DFT results

- Si(001)-(2×1) with all other surface sites capped by Cl, reaction SiH4(g) → SiH3* + H* (dissociative adsorption) at the two atoms of one dimer (bare Si and bare Si), periodic surface cell, 2.36 nm²: transition-state theory on r2SCAN+rVV10 (remark: this method missed its lab check on barriers) log10 of the rate in s⁻¹ per unoccupied site for gas-phase reactant at 1 Torr crossing the barrier at 400 °C 4.6, log10 of the rate in s⁻¹ per unoccupied site for gas-phase reactant at 1 Torr crossing the barrier at 600 °C 4.2, log10 of the rate in s⁻¹ per unoccupied site for gas-phase reactant at 1 Torr crossing the barrier at 800 °C 4.0, log10 of the rate in s⁻¹ per unoccupied site for gas-phase reactant at 1 Torr crossing the barrier at 1000 °C 3.9, log10 k_ads→TS (k in s⁻¹) at 400 °C 10.7, log10 k_ads→TS (k in s⁻¹) at 600 °C 11.1
- 180° (11-20) domain wall in the R3c phase of LiNb0.750Ta0.250O3, the Y wall, one random arrangement of 220 sites: r2SCAN+rVV10 ⟨d(Li)⟩ in the domain interior 2.134 Å, ⟨d(Nb)⟩ in the domain interior 2.001 Å, ⟨d(Ta)⟩ in the domain interior 1.995 Å, average length of the bonds formed by Li at the domain boundary 2.148 Å, average length of the bonds formed by Nb at the domain boundary 1.991 Å, average length of the bonds formed by Ta at the domain boundary 1.986 Å
- Ru [P63/mmc], freestanding (10-10) thin film (t = 0.7 nm), 6-atomic-layer film at 300 K, current flow parallel to [0001], two Ru-terminated surfaces with a first interlayer distance of 0.78 Å as cleaved, 8.7 Cl adatoms per nm² in an ordered array on the upper one: PBEsol on rescaled r2SCAN geometries (remark: not checked against measurements; functionals differ widely on its moments; the adsorbed atoms are so close that they probably repel and overlap) ballistic conductance per unit width G/W 8.72 G₀/nm, ballistic conductance per unit area 0.966 ×10¹⁵ S/m², per-area ballistic conductance ratio (G/A)/(G/A)_bulk 0.570, (σ/τ)/(σ/τ)_bulk at equal constant τ 0.259, ballistic conductance relative to the clean film along the same crystal direction 0.670
- glassy SiO2, reaction Si-O + H2 → Si-H + H-O of one molecule with one Si-O bond, post-reaction structure for one scissile bond (1.65 Å, chosen for a low TS), attacked Si center bound to 4 O, leaving-group O to 2 Si at 157° to the scissile bond: r2SCAN+rVV10 (remark: a learned potential made the glass) distance of the departing oxygen atom from the attacked silicon atom 2.97 Å, distance between the attacked Si and the attacking H of the molecule 1.46 Å, H(attacking)–H(transferred) distance 2.21 Å, distance between the leaving O and the transferred H 0.98 Å